Relaxed structures from a DFT study of Co on Al's site in ScAl7N8 (Cm)

They can include metastable forms and reference structures, such as a clean host or a free molecule. Learned potentials proposed many of the starting structures, and made any amorphous part.

A periodic cell (Al27CoN32Sc4, charge -3, atomic moments summing to 1.4 μB), relaxed in r2SCAN with forces of up to 0.19 eV/Å left:
64
Lattice="-5.0116 6.3218 5.4805 5.0116 6.3218 -5.4805 -5.0257 6.3218 -5.484" pbc="T T T"
Al 0.017 11.036 -8.186
N -0.676 9.491 -7.428
Al -2.539 9.477 -7.326
Al -2.456 12.642 -7.317
N -0.548 12.642 -7.308
Al -2.539 15.807 -7.326
Sc 0.018 9.286 -5.508
N -3.059 9.479 -5.48
N 2.111 9.49 -5.471
N -2.924 12.642 -5.483
N -3.059 15.805 -5.48
N 2.4 6.321 -5.44
Al -4.991 9.483 -5.443
Sc -5.001 12.642 -5.411
Al -4.991 15.802 -5.443
Al -2.429 11.047 -4.563
N -0.555 11.105 -4.557
Al -2.429 14.238 -4.562
Al -2.517 7.85 -4.534
Al 2.574 7.924 -4.535
N -5.567 8.03 -4.453
N -5.599 10.955 -4.484
N -5.599 14.329 -4.486
N -5.567 17.254 -4.452
N -0.701 7.825 -4.381
N -3.058 11.03 -2.766
Al 0.009 11.066 -2.78
N -3.059 14.254 -2.765
N -3.102 4.733 -2.679
Al -0.003 4.771 -2.718
N 1.919 4.758 -2.723
Al -4.994 7.926 -2.706
N -3.102 7.908 -2.68
Al -0.003 7.868 -2.719
N 1.919 7.883 -2.723
Al -4.991 11.06 -2.676
Al -4.992 14.225 -2.677
N -5.682 12.643 -2.047
N -0.634 12.642 -2.04
N -0.623 6.32 -1.851
N -5.688 9.471 -1.949
N -0.527 3.144 -1.802
Al -2.436 3.154 -1.819
Al -2.507 6.32 -1.811
Al -2.436 9.487 -1.819
N -0.526 9.496 -1.802
Al -7.514 12.642 -1.826
Al -2.556 12.642 -1.832
Co -4.749 12.641 -0.181
Al -4.987 6.32 0.023
N -3.031 6.32 0.038
N -2.9 9.472 0.009
Sc -4.993 9.677 -0.028
N -8.096 12.642 -0.017
Sc -0.206 12.642 -0.027
N -5.567 7.857 0.924
Al -2.438 11.038 0.945
Al -7.529 11.112 0.947
Al -2.454 4.722 0.956
Al -2.454 7.918 0.955
N -5.713 11.137 1.1
N -3.111 4.733 2.743
Al -5.002 7.896 2.701
N -3.111 7.908 2.742

A periodic cell (Al27CoN32Sc4, charge -2, net moment 2 μB), relaxed in HSE06 with forces of up to 0.12 eV/Å left:
64
Lattice="-5.0116 6.3218 5.4805 5.0116 6.3218 -5.4805 -5.0257 6.3218 -5.484" pbc="T T T"
Al 0.011 11.037 -8.185
N -0.647 9.471 -7.41
Al -2.524 9.477 -7.324
Al -2.456 12.643 -7.306
N -0.544 12.644 -7.298
Al -2.529 15.806 -7.326
N 2.317 6.325 -5.469
Sc -0.014 9.394 -5.467
N -3.043 9.479 -5.472
N 2.065 9.468 -5.472
N -2.946 12.646 -5.473
Al -4.99 15.816 -5.458
N -3.055 15.806 -5.475
Al -4.982 9.469 -5.445
Sc -5.015 12.644 -5.434
Al -2.447 11.061 -4.551
Al -2.441 14.233 -4.551
Al -2.488 7.858 -4.528
Al 2.573 7.907 -4.527
N -5.568 8.01 -4.463
N -5.603 10.951 -4.515
N -0.568 11.134 -4.535
N -5.609 14.337 -4.524
N -5.57 17.272 -4.461
N -0.659 7.873 -4.41
N -3.071 11.037 -2.75
Al 0.023 11.072 -2.765
Al -5.003 14.246 -2.758
N -3.109 4.729 -2.677
Al 0.011 4.764 -2.704
N 1.933 4.754 -2.712
Al -4.995 7.927 -2.709
N -3.098 7.908 -2.689
Al 0.01 7.872 -2.73
N 1.931 7.884 -2.715
Al -4.999 11.05 -2.731
N -3.077 14.246 -2.743
N -0.606 12.647 -2.011
N -5.619 12.655 -2.043
N -0.619 6.325 -1.863
N -5.668 9.484 -1.942
N -0.523 3.141 -1.79
Al -2.436 3.155 -1.815
Al -2.505 6.32 -1.82
Al -2.432 9.485 -1.823
N -0.521 9.5 -1.809
Al -7.482 12.645 -1.836
Al -2.508 12.638 -1.846
Co -4.949 12.533 -0.149
Al -4.986 6.332 0.026
N -3.032 6.321 0.033
N -2.932 9.493 0.002
Sc -5.014 9.617 -0.009
N -8.058 12.64 -0.016
Sc -0.144 12.642 -0.019
Al -2.46 4.712 0.946
N -5.575 7.854 0.94
Al -2.466 7.931 0.941
Al -2.445 11.06 0.946
Al -7.521 11.096 0.963
N -5.704 11.061 1.124
N -3.093 4.741 2.744
Al -4.991 7.901 2.712
N -3.094 7.905 2.742

A periodic cell (Al27CoN32Sc4, charge +4, net moment 2 μB), relaxed in HSE06 with forces of up to 0.51 eV/Å left:
64
Lattice="-5.0116 6.3218 5.4805 5.0116 6.3218 -5.4805 -5.0257 6.3218 -5.484" pbc="T T T"
Al -0.008 11.054 -8.086
N -0.65 9.464 -7.383
Al -2.514 9.402 -7.276
N -0.552 12.646 -7.271
Al -2.436 12.656 -7.265
Al -2.527 15.794 -7.314
Co -0.727 6.481 -5.621
N 2.04 9.434 -5.483
N -3.103 9.467 -5.459
Sc -0.025 9.486 -5.454
N -3.016 12.641 -5.477
N -3.065 15.769 -5.482
Al -5.035 9.472 -5.423
Al -2.504 11.075 -4.558
Al -2.47 14.201 -4.565
N -5.613 7.958 -4.469
Al 2.569 7.996 -4.45
N -5.643 10.947 -4.493
N -0.622 11.172 -4.512
N -5.659 14.333 -4.503
N -5.36 17.322 -4.507
N -0.692 7.845 -4.434
Al -2.577 7.969 -4.449
Al -5.006 11.004 -2.754
Al -0.019 11.045 -2.759
Al -5.006 14.279 -2.773
N -3.106 4.701 -2.67
N 2.013 4.705 -2.701
Al -5.014 7.908 -2.667
N -3.118 7.895 -2.679
Al 0.027 7.855 -2.709
N 1.926 7.869 -2.71
N -3.108 11.029 -2.728
N -3.099 14.225 -2.741
Al 0.2 4.73 -2.392
N -0.62 6.268 -1.957
Al -7.565 12.6 -1.985
N -5.65 12.646 -1.978
Al -2.502 12.624 -1.998
N -0.65 12.645 -1.945
Al -2.46 3.13 -1.819
N -0.54 3.147 -1.835
Al -2.525 6.299 -1.827
N -5.636 9.488 -1.847
Al -2.469 9.468 -1.815
N -0.561 9.452 -1.843
Sc 0.045 0.084 -0.069
N -3.037 6.297 0.019
Sc -0.06 6.325 0.049
Al -4.991 6.355 0.041
Al -0.003 9.402 -0.047
N -2.953 9.479 0.027
N -7.816 12.588 0.008
Sc -5.017 9.666 0.053
N -3.017 12.492 0.101
N -4.187 11.995 0.291
Al -2.498 4.702 0.929
N -5.586 7.923 0.931
Al -2.513 7.882 0.937
Al -8.153 10.989 0.983
Al -2.26 10.861 1.054
N -3.128 4.696 2.735
Al -5.015 7.893 2.702
N -3.128 7.877 2.75

A periodic cell (Al27CoN32Sc4, charge -4), relaxed in HSE06 with forces of up to 0.12 eV/Å left:
64
Lattice="-5.0116 6.3218 5.4805 5.0116 6.3218 -5.4805 -5.0257 6.3218 -5.484" pbc="T T T"
Al -0.028 11.021 -8.185
N -0.641 9.439 -7.398
Al -2.517 9.448 -7.304
Al -2.444 12.642 -7.295
N -0.549 12.645 -7.296
Sc 0.033 9.238 -5.473
N -3.09 9.458 -5.477
N 2.112 9.497 -5.507
N -2.928 12.644 -5.459
N -3.101 15.823 -5.48
Sc -5.002 12.641 -5.435
Co 0.53 6.281 -4.986
Al 2.477 7.879 -4.553
Al -2.436 11.023 -4.582
N -0.555 11.076 -4.587
Al -2.435 14.266 -4.582
Al -2.58 7.825 -4.55
N -5.605 8.02 -4.45
N -5.601 10.943 -4.543
N -5.6 14.337 -4.543
N -5.615 17.268 -4.454
N -0.783 7.807 -4.407
Al 0.063 4.868 -2.812
Al 0.056 7.778 -2.803
N -3.073 11.024 -2.782
Al 0.031 11.046 -2.81
Al -5.01 11.067 -2.76
Al -5.01 14.217 -2.764
N -3.074 14.261 -2.783
N -3.151 4.739 -2.686
Al -5.029 7.944 -2.701
N -3.141 7.898 -2.693
N 1.98 7.914 -2.652
N 1.986 4.725 -2.64
N -5.65 12.643 -2.123
N -0.595 12.642 -2.108
N -0.517 3.162 -1.852
N -5.651 9.523 -1.914
Al -2.423 9.46 -1.851
N -0.516 9.479 -1.856
Al -2.489 12.643 -1.942
Al -2.424 3.177 -1.849
Al -2.526 6.318 -1.828
N -0.645 6.321 -1.837
Al -7.528 9.512 -1.823
Al -7.472 12.642 -1.842
N -8.168 12.644 -0.063
Sc -0.293 12.644 -0.055
N -2.552 12.655 -0.112
Al -0.002 3.134 0.002
Al -4.995 6.325 0.021
N -3.045 6.317 0.031
N -2.887 9.452 -0.033
Al -0.013 9.507 0.001
Sc -4.967 9.748 0.011
Al -2.454 4.715 0.927
N -5.565 7.895 0.894
Al -2.453 7.92 0.926
Al -7.613 11.133 0.933
Al -2.56 11.087 0.919
N -5.824 11.158 1.082
N -3.091 4.731 2.721
Al -4.981 7.918 2.671
N -3.092 7.908 2.721

A periodic cell (Al27CoN32Sc4, charge -4), relaxed in HSE06:
64
Lattice="-5.0116 6.3218 5.4805 5.0116 6.3218 -5.4805 -5.0257 6.3218 -5.484" pbc="T T T"
Al -0.028 11.02 -8.182
N -0.646 9.44 -7.399
Al -2.521 9.453 -7.306
Al -2.444 12.641 -7.3
N -0.548 12.643 -7.295
Sc 0.037 9.242 -5.477
N -3.105 9.47 -5.484
N 2.127 9.513 -5.51
N -2.925 12.642 -5.463
N -3.108 15.812 -5.486
Sc -4.999 12.641 -5.436
Co 0.454 6.306 -5.058
Al 2.484 7.891 -4.565
Al -2.433 11.022 -4.583
N -0.552 11.079 -4.585
Al -2.433 14.262 -4.584
Al -2.608 7.843 -4.548
N -5.602 8.023 -4.455
N -5.596 10.954 -4.523
N -5.595 14.328 -4.523
N -5.602 17.264 -4.457
N -0.824 7.854 -4.395
Al 0.059 4.873 -2.821
Al 0.055 7.776 -2.813
N -3.067 11.025 -2.783
Al 0.035 11.044 -2.808
N -3.067 14.258 -2.783
N -3.155 4.74 -2.685
N 1.988 4.728 -2.657
Al -5.037 7.943 -2.701
N -3.152 7.899 -2.689
N 1.985 7.912 -2.662
Al -5.002 11.07 -2.742
Al -5.002 14.215 -2.743
N -5.633 12.642 -2.069
N -0.583 12.642 -2.106
Al -2.421 3.181 -1.851
N -0.514 3.163 -1.851
N -5.655 9.522 -1.915
Al -2.419 9.457 -1.854
N -0.512 9.477 -1.853
Al -2.471 12.642 -1.948
Al -2.528 6.319 -1.828
N -0.648 6.322 -1.836
Al -7.531 9.509 -1.825
Al -7.468 12.643 -1.829
N -8.166 12.644 -0.054
N -2.542 12.647 -0.117
Sc -0.28 12.643 -0.056
Al -0.011 3.149 0.002
Al -4.99 6.322 0.022
N -3.042 6.318 0.032
N -2.875 9.441 -0.035
Al -0.016 9.491 0.003
Sc -4.968 9.728 0.005
Al -2.448 4.722 0.931
N -5.563 7.886 0.896
Al -2.447 7.915 0.929
Al -7.629 11.118 0.933
Al -2.536 11.072 0.911
N -5.846 11.113 1.086
N -3.086 4.736 2.726
Al -4.977 7.919 2.672
N -3.086 7.905 2.724

A periodic cell (Al27CoN32Sc4, charge -3, net moment 1 μB), relaxed in HSE06 with forces of up to 0.14 eV/Å left:
64
Lattice="-5.0116 6.3218 5.4805 5.0116 6.3218 -5.4805 -5.0257 6.3218 -5.484" pbc="T T T"
Al 0.009 11.037 -8.188
N -0.665 9.485 -7.42
Al -2.537 9.477 -7.33
Al -2.458 12.644 -7.311
N -0.547 12.641 -7.304
Al -2.543 15.802 -7.322
Sc 0.004 9.336 -5.492
N -3.051 9.478 -5.484
N 2.086 9.475 -5.464
N -2.939 12.644 -5.48
Al -4.998 15.811 -5.459
N -3.068 15.805 -5.476
N 2.403 6.342 -5.442
Al -4.982 9.486 -5.429
Sc -5.01 12.633 -5.408
Al -2.429 11.051 -4.569
N -0.552 11.108 -4.563
Al -2.432 14.238 -4.559
Al -2.499 7.851 -4.537
Al 2.594 7.925 -4.517
N -5.551 8.023 -4.454
N -5.59 10.954 -4.468
N -5.598 14.335 -4.52
N -5.565 17.265 -4.461
N -0.679 7.864 -4.402
N -3.033 11.028 -2.78
Al 0.009 11.068 -2.781
N -3.07 14.254 -2.751
N -3.113 4.732 -2.671
Al -0.001 4.765 -2.708
N 1.926 4.758 -2.72
Al -4.993 7.927 -2.703
N -3.096 7.903 -2.684
Al 0 7.864 -2.733
N 1.92 7.88 -2.719
Al -5.006 14.246 -2.734
Al -4.976 11.071 -2.621
N -5.69 12.692 -2.081
N -0.62 12.644 -2.03
N -5.699 9.455 -1.946
N -0.527 3.143 -1.783
Al -2.434 3.157 -1.812
Al -2.503 6.318 -1.809
N -0.618 6.321 -1.848
Al -2.429 9.487 -1.822
N -0.519 9.494 -1.814
Al -2.544 12.633 -1.832
Al -7.513 12.654 -1.835
Co -4.819 12.505 -0.201
Al -4.987 6.328 0.026
N -3.029 6.315 0.039
N -2.899 9.471 0.007
Sc -4.99 9.679 -0.038
N -8.092 12.641 -0.017
Sc -0.194 12.648 -0.026
N -5.572 7.856 0.927
Al -2.456 7.921 0.949
Al -2.445 11.051 0.937
Al -2.446 4.715 0.964
Al -7.536 11.104 0.956
N -5.731 11.087 1.133
N -3.111 4.735 2.747
Al -5.006 7.903 2.699
N -3.116 7.916 2.736

A periodic cell (Al27CoN32Sc4, charge +2, net moment 2 μB), relaxed in HSE06 with forces of up to 0.14 eV/Å left:
64
Lattice="-5.0116 6.3218 5.4805 5.0116 6.3218 -5.4805 -5.0257 6.3218 -5.484" pbc="T T T"
Al 0.013 11.059 -8.212
N -0.623 9.493 -7.407
Al -2.513 9.472 -7.321
Al -2.429 12.642 -7.294
N -0.523 12.642 -7.301
N 1.902 6.32 -5.48
Al -4.998 9.471 -5.463
N -3.015 9.459 -5.459
Sc -0.025 9.459 -5.485
N 2.03 9.482 -5.485
N -2.961 12.642 -5.48
Al -4.997 15.813 -5.463
N -3.015 15.826 -5.459
Sc -5.03 12.642 -5.448
Al -2.459 11.074 -4.552
Al -2.459 14.21 -4.552
N -0.565 7.686 -4.463
Al -2.529 7.864 -4.532
N -5.624 7.966 -4.511
Al 2.536 7.963 -4.511
N -5.612 10.952 -4.503
N -0.571 11.132 -4.506
N -5.612 14.332 -4.503
N -5.624 17.318 -4.511
Al -4.969 10.993 -2.766
Al -4.969 14.291 -2.766
N -3.078 4.732 -2.733
Al 0.063 4.781 -2.657
N 1.948 4.75 -2.713
Al -4.999 7.903 -2.732
N -3.078 7.908 -2.733
Al 0.063 7.859 -2.657
N 1.948 7.89 -2.713
N -3.077 11.035 -2.744
Al 0.023 11.077 -2.74
N -3.077 14.249 -2.744
N -0.625 6.32 -1.897
N -5.634 9.47 -1.926
N -5.492 12.642 -1.851
Al -2.54 12.642 -1.918
N -0.659 12.642 -1.929
Al -2.446 3.164 -1.829
N -0.523 3.168 -1.838
Al -2.517 6.32 -1.83
Al -7.524 9.49 -1.841
Al -2.445 9.476 -1.83
N -0.523 9.473 -1.838
Al -7.474 12.642 -1.844
Al -4.976 6.32 0.026
N -3.028 6.32 0.017
Sc -5.036 9.504 -0.005
N -2.981 9.48 -0.005
N -7.958 12.642 -0.02
Co -5.048 12.642 -0.028
Al -2.475 4.73 0.938
Al -2.475 7.91 0.938
Al -7.541 11.098 0.949
N -5.583 7.831 0.974
Al -2.475 11 0.969
N -5.577 11.276 1.017
Al -4.988 7.885 2.741
N -3.067 4.759 2.761
N -3.067 7.881 2.761
Sc -4.995 6.32 5.459

A periodic cell (Al27CoN32Sc4, charge +2, net moment 4 μB), relaxed in HSE06:
64
Lattice="-5.0116 6.3218 5.4805 5.0116 6.3218 -5.4805 -5.0257 6.3218 -5.484" pbc="T T T"
Al 0.017 11.054 -8.211
N -0.623 9.492 -7.399
Al -2.513 9.474 -7.327
Al -2.431 12.642 -7.302
N -0.524 12.642 -7.304
Co 0.057 6.32 -5.479
N 1.98 6.322 -5.477
Al -4.989 9.483 -5.459
N -3.012 9.468 -5.463
Sc -0.028 9.454 -5.483
N 2.03 9.476 -5.486
Sc -5.032 12.642 -5.461
N -2.964 12.643 -5.487
Al -4.988 15.801 -5.462
N -3.013 15.817 -5.465
N -0.595 7.663 -4.478
Al -2.568 7.862 -4.533
N -5.6 7.99 -4.504
Al 2.564 7.955 -4.517
N -5.61 10.966 -4.497
Al -2.461 11.081 -4.549
N -0.572 11.126 -4.516
Al -2.461 14.205 -4.548
N -5.61 14.319 -4.498
N -5.599 17.293 -4.504
Al -4.974 11 -2.754
Al -4.973 14.286 -2.756
N -3.082 4.73 -2.724
Al 0.058 4.778 -2.66
N 1.942 4.752 -2.725
Al -4.996 7.909 -2.73
N -3.082 7.911 -2.724
Al 0.06 7.861 -2.661
N 1.943 7.888 -2.724
N -3.081 11.042 -2.738
Al 0.03 11.08 -2.748
N -3.08 14.241 -2.737
N -0.632 12.643 -1.95
N -0.631 6.32 -1.915
N -5.634 9.471 -1.917
Al -2.506 12.642 -1.906
Al -2.446 3.161 -1.829
N -0.522 3.167 -1.84
Al -2.523 6.321 -1.829
Al -7.525 9.488 -1.848
Al -2.447 9.48 -1.828
N -0.523 9.472 -1.842
Al -7.497 12.642 -1.832
N -5.535 12.642 -1.818
Al -4.978 6.321 0.024
N -3.029 6.319 0.018
Sc -5.039 9.508 -0.004
N -2.982 9.486 -0.004
N -8.008 12.643 -0.013
Sc -0.036 12.641 -0.019
Al -2.476 4.725 0.94
Al -2.475 7.913 0.94
Al -7.578 11.1 0.947
N -5.584 7.836 0.965
Al -2.445 11.004 0.964
N -5.611 11.297 1.002
Al -4.981 7.883 2.732
N -3.069 4.755 2.758
N -3.067 7.887 2.758

A periodic cell (Al27CoN32Sc4, charge +1, net moment 1 μB), relaxed in HSE06:
64
Lattice="-5.0116 6.3218 5.4805 5.0116 6.3218 -5.4805 -5.0257 6.3218 -5.484" pbc="T T T"
Al 0.006 11.049 -8.217
N -0.628 9.482 -7.409
Al -2.517 9.467 -7.324
Al -2.438 12.636 -7.293
N -0.528 12.636 -7.297
Al -5 9.46 -5.458
N -3.024 9.452 -5.459
Sc -0.017 9.451 -5.484
N 2.039 9.473 -5.484
N -2.961 12.634 -5.475
Al -4.999 15.813 -5.459
N -3.022 15.82 -5.457
Sc -5.03 12.637 -5.45
N -0.566 7.73 -4.459
Al -2.492 7.862 -4.523
Al 2.523 7.926 -4.521
N -5.628 7.954 -4.511
N -5.611 10.946 -4.506
Al -2.462 11.064 -4.546
N -0.576 11.127 -4.505
Al -2.464 14.205 -4.546
N -5.611 14.327 -4.507
N -5.628 17.317 -4.511
Al -4.979 11.006 -2.759
Al -4.978 14.267 -2.76
N -3.088 4.727 -2.726
N 1.941 4.747 -2.709
Al 0.047 4.771 -2.676
Al -5.006 7.902 -2.736
N -3.088 7.901 -2.726
Al 0.047 7.858 -2.675
N 1.942 7.881 -2.709
N -3.08 11.029 -2.74
Al 0.017 11.075 -2.736
N -3.079 14.244 -2.74
N -0.627 6.315 -1.891
N -5.641 9.468 -1.929
N -5.507 12.637 -1.884
Al -2.548 12.636 -1.881
N -0.656 12.636 -1.92
Al -2.444 3.158 -1.828
N -0.524 3.156 -1.829
Al -2.517 6.314 -1.827
Al -7.53 9.483 -1.842
Al -2.445 9.471 -1.829
N -0.526 9.472 -1.829
Al -7.445 12.636 -1.848
Al -4.982 6.315 0.031
N -3.032 6.315 0.024
Sc -5.028 9.499 -0.005
N -2.972 9.477 -0.004
Sc -10.004 12.636 -0.021
N -7.939 12.637 -0.018
Co -5.049 12.637 -0.01
N -3.118 12.637 0.002
Al -2.473 4.717 0.945
Al -2.473 7.912 0.945
N -5.588 7.824 0.976
Al -2.489 11.025 0.959
Al -7.504 11.09 0.957
N -5.578 11.221 1.021
Al -4.995 7.875 2.745
N -3.078 4.753 2.761
N -3.078 7.875 2.762

A periodic cell (Al27CoN32Sc4, charge +1, net moment 3 μB), relaxed in HSE06 with forces of up to 0.11 eV/Å left:
64
Lattice="-5.0116 6.3218 5.4805 5.0116 6.3218 -5.4805 -5.0257 6.3218 -5.484" pbc="T T T"
Al 0.019 11.05 -8.207
N -0.624 9.485 -7.4
Al -2.514 9.474 -7.324
Al -2.438 12.641 -7.3
N -0.531 12.643 -7.307
Co 0.03 6.321 -5.478
Sc -0.029 9.436 -5.478
Al -4.993 9.48 -5.459
N -3.026 9.472 -5.464
N 2.032 9.47 -5.487
N -2.956 12.645 -5.479
Al -4.987 15.806 -5.46
N -3.021 15.815 -5.465
Sc -5.025 12.642 -5.448
N -0.628 7.696 -4.452
Al -2.556 7.863 -4.536
Al 2.557 7.92 -4.537
N -5.598 7.991 -4.497
N -5.613 10.959 -4.501
Al -2.461 11.075 -4.547
N -0.572 11.125 -4.519
Al -2.457 14.213 -4.545
N -5.609 14.327 -4.501
N -5.595 17.29 -4.496
Al -4.979 11.024 -2.752
Al 0.036 11.079 -2.751
Al -4.978 14.264 -2.752
N -3.085 4.733 -2.72
Al 0.051 4.779 -2.671
N 1.945 4.752 -2.724
Al -4.995 7.916 -2.727
N -3.087 7.909 -2.721
Al 0.051 7.859 -2.673
N 1.945 7.887 -2.722
N -3.075 11.04 -2.74
N -3.074 14.241 -2.738
N -0.624 12.643 -1.969
N -0.623 6.319 -1.892
N -5.633 9.48 -1.917
N -5.536 12.644 -1.861
Al -2.507 12.64 -1.875
Al -2.448 3.162 -1.831
N -0.525 3.163 -1.836
Al -2.516 6.322 -1.828
Al -7.524 9.488 -1.847
Al -2.445 9.479 -1.83
N -0.522 9.476 -1.838
Al -7.473 12.645 -1.837
Al -4.98 6.319 0.019
N -3.031 6.319 0.02
Sc -5.033 9.524 0.003
N -2.975 9.486 -0.005
N -8.019 12.645 -0.021
N -2.983 12.634 -0.002
Sc -0.048 12.639 -0.025
Al -2.475 4.718 0.938
Al -2.471 7.916 0.938
Al -2.449 11.032 0.947
Al -7.561 11.105 0.946
N -5.581 7.837 0.96
N -5.635 11.268 1.03
Al -4.975 7.886 2.729
N -3.066 4.753 2.754
N -3.067 7.891 2.752

A periodic cell (Al27CoN32Sc4, charge +1, net moment 5 μB), relaxed in HSE06 with forces of up to 0.20 eV/Å left:
64
Lattice="-5.0116 6.3218 5.4805 5.0116 6.3218 -5.4805 -5.0257 6.3218 -5.484" pbc="T T T"
Al 0.021 11.05 -8.216
N -0.63 9.489 -7.412
Al -2.518 9.477 -7.321
Al -2.443 12.641 -7.307
N -0.529 12.643 -7.306
Co 0.035 6.321 -5.457
N 1.995 6.321 -5.464
Al -4.994 9.483 -5.457
N -3.032 9.476 -5.464
Sc -0.017 9.474 -5.489
N 2.045 9.483 -5.481
N -2.967 12.644 -5.487
Al -4.993 15.802 -5.458
N -3.031 15.808 -5.466
N -0.591 7.777 -4.492
Al -2.52 7.878 -4.541
Al 2.553 7.944 -4.523
N -5.607 7.992 -4.5
N -5.609 10.972 -4.499
Al -2.469 11.08 -4.547
N -0.582 11.14 -4.501
Al -2.468 14.206 -4.546
N -5.607 14.313 -4.498
N -5.606 17.292 -4.499
N -3.077 4.727 -2.726
N 1.939 4.748 -2.724
Al 0.043 4.763 -2.701
Al -4.991 7.912 -2.737
N -3.077 7.915 -2.727
Al 0.043 7.876 -2.701
N 1.94 7.891 -2.723
Al -4.981 11.014 -2.748
N -3.079 11.044 -2.731
Al 0.029 11.08 -2.738
N -3.078 14.238 -2.731
Al -4.981 14.27 -2.747
N -0.629 6.319 -1.934
N -5.641 9.474 -1.931
Al -2.509 12.641 -1.878
N -0.629 12.643 -1.938
Al -2.442 3.16 -1.824
N -0.523 3.162 -1.829
Al -2.518 6.321 -1.837
Al -7.529 9.485 -1.843
Al -2.44 9.48 -1.823
N -0.521 9.478 -1.83
Al -7.484 12.643 -1.825
N -5.542 12.641 -1.836
Al -4.987 6.319 0.026
N -3.035 6.32 0.016
Sc -0.007 6.32 0.005
Sc -5.028 9.489 -0.008
N -2.966 9.479 0
N -7.997 12.641 -0.005
Sc -0.025 12.642 -0.003
Al -2.47 4.729 0.943
Al -2.468 7.91 0.942
Al -7.532 11.083 0.941
N -5.593 7.821 0.978
Al -2.457 11.019 0.957
N -5.603 11.186 0.988
Al -4.983 7.883 2.741
N -3.07 4.757 2.759
N -3.07 7.885 2.758

A periodic cell (Al27CoN32Sc4, charge +3, net moment 3 μB), relaxed in HSE06:
64
Lattice="-5.0116 6.3218 5.4805 5.0116 6.3218 -5.4805 -5.0257 6.3218 -5.484" pbc="T T T"
Al 0.007 11.062 -8.203
N -0.63 9.497 -7.399
Al -2.521 9.469 -7.316
Al -2.434 12.643 -7.288
N -0.529 12.643 -7.298
N 1.893 6.321 -5.48
Al -5.004 9.479 -5.458
N -3.015 9.459 -5.455
Sc -0.037 9.467 -5.482
N 2.019 9.486 -5.482
Sc -5.042 12.643 -5.453
N -2.973 12.643 -5.478
Al -5.003 15.806 -5.458
N -3.015 15.826 -5.455
N -0.56 7.646 -4.48
Al -2.575 7.863 -4.53
N -5.627 7.978 -4.502
Al 2.543 7.993 -4.493
N -5.617 10.961 -4.492
Al -2.467 11.078 -4.549
N -0.578 11.133 -4.501
Al -2.467 14.208 -4.549
N -5.617 14.324 -4.492
N -5.627 17.308 -4.502
Al -4.973 10.978 -2.761
Al -4.973 14.308 -2.761
N -3.082 4.73 -2.729
N 1.939 4.75 -2.711
Al -5.005 7.901 -2.722
N -3.082 7.912 -2.729
N 1.939 7.892 -2.711
N -3.087 11.039 -2.738
Al 0.019 11.076 -2.738
N -3.087 14.246 -2.738
Al 0.06 4.778 -2.64
Al 0.06 7.864 -2.64
N -0.64 6.321 -1.917
N -5.641 9.467 -1.918
Al -2.534 12.643 -1.936
N -0.66 12.643 -1.932
Al -2.453 3.164 -1.825
N -0.529 3.17 -1.835
Al -2.534 6.321 -1.827
Al -7.531 9.494 -1.835
Al -2.452 9.478 -1.825
N -0.528 9.472 -1.835
Al -7.514 12.643 -1.822
N -5.499 12.643 -1.784
Al -4.98 6.321 0.03
N -3.033 6.321 0.019
Sc -5.049 9.497 -0.002
N -2.992 9.478 -0.002
N -7.997 12.643 -0.005
Co -4.983 12.643 -0.004
Sc -0.023 12.643 -0.016
Al -2.483 4.736 0.942
Al -2.483 7.905 0.942
N -5.59 7.831 0.979
Al -2.468 10.97 0.987
Al -7.587 11.1 0.951
N -5.572 11.318 1.001
Al -4.993 7.888 2.743
N -3.068 4.763 2.768
N -3.068 7.879 2.767

A periodic cell (Al27CoN32Sc4, charge +3, net moment 1 μB), relaxed in HSE06 with forces of up to 0.15 eV/Å left:
64
Lattice="-5.0116 6.3218 5.4805 5.0116 6.3218 -5.4805 -5.0257 6.3218 -5.484" pbc="T T T"
Al 0.008 11.061 -8.213
N -0.629 9.505 -7.393
Al -2.518 9.472 -7.313
Al -2.428 12.643 -7.292
N -0.522 12.643 -7.299
N -3.001 6.321 -5.479
Co 0.039 6.321 -5.46
Al -5.001 9.486 -5.455
N -3.025 9.467 -5.456
Sc -0.029 9.476 -5.48
N 2.026 9.495 -5.482
N -2.987 12.643 -5.485
Al -5.001 15.8 -5.455
N -3.025 15.819 -5.456
N 1.843 6.321 -5.45
N -0.558 7.637 -4.526
Al -2.573 7.869 -4.543
N -5.631 7.986 -4.507
Al 2.54 7.989 -4.504
N -5.612 10.979 -4.475
Al -2.475 11.082 -4.549
N -0.583 11.136 -4.501
Al -2.475 14.203 -4.549
N -5.612 14.306 -4.475
N -5.631 17.299 -4.507
N -3.081 4.729 -2.738
N 1.945 4.749 -2.715
Al 0.076 4.767 -2.662
Al -5.003 7.903 -2.733
N -3.08 7.913 -2.738
Al 0.076 7.875 -2.662
N 1.945 7.893 -2.715
Al -4.966 10.967 -2.741
N -3.086 11.039 -2.728
Al 0.017 11.082 -2.734
N -3.086 14.247 -2.728
Al -4.966 14.318 -2.741
N -0.639 6.321 -1.967
N -5.642 9.459 -1.913
Al -2.531 12.643 -1.923
N -0.663 12.643 -1.921
Al -2.447 3.171 -1.826
N -0.526 3.175 -1.839
Al -2.54 6.321 -1.844
Al -7.53 9.492 -1.832
Al -2.448 9.471 -1.826
N -0.527 9.467 -1.839
Al -7.528 12.643 -1.805
N -5.496 12.643 -1.704
Al -4.978 6.321 0.03
N -3.021 6.321 0.014
Sc -0.029 6.321 0.008
Sc -5.041 9.488 0.001
N -2.985 9.468 -0.001
Sc -0.027 12.643 -0.004
Al -7.585 11.094 0.938
Al -2.48 4.738 0.951
N -5.594 7.828 0.98
Al -2.48 7.904 0.951
Al -2.472 10.974 0.977
N -5.57 11.326 0.955
Al -4.994 7.882 2.747
N -3.069 4.766 2.774
N -3.069 7.876 2.774
